First-principles data

Calculations on the transition state of the gas-phase ligand exchange Ir(hfac)(CO)2 + BH3 → IrH(CO)2 + BH2OC(CF3)(CHC(CF3)(O)) (singlet path, step 1 of 2; hfac: hexafluoroacetylacetonate) with ωB97X-D3(BJ) yield a r_Ir–O (bond cleaved in the reaction) of 2.10 Å, a MBO of the Ir–O bond that breaks in the reaction of 0.63, a r_B–H (bond cleaved in the reaction) of 1.23 Å, a MBO of the B–H bond that breaks in the reaction of 0.89, an Ir-H internuclear distance for the bond formed in going from reactants to products of 2.25 Å and a Mayer bond order of the Ir–H bond formed in the reaction of 0.07.

With ωB97X-D3(BJ), we obtain for the product complex of the gas-phase ligand exchange Ir(acac)(CO)2 + TiCl4 → IrCl(CO)2 + Ti(acac)Cl3 (singlet; acac: acetylacetonate) a r_Ir–O (bond cleaved in the reaction) of 3.20 Å, a MBO of the Ir–O bond that breaks in the reaction of 0.00, a r_Ti–Cl (bond cleaved in the reaction) of 2.55 Å, a MBO of the Ti–Cl bond that breaks in the reaction of 0.56, an Ir-Cl internuclear distance for the bond formed in going from reactants to products of 2.37 Å and a Mayer bond order of the Ir–Cl bond formed in the reaction of 0.51.